First-principles data

- BaZnOS (P63mc): PBEsol static permittivity 12.1
- CoC2N2S2 (C2/m): rVV10 net moment 0.14 μB/atom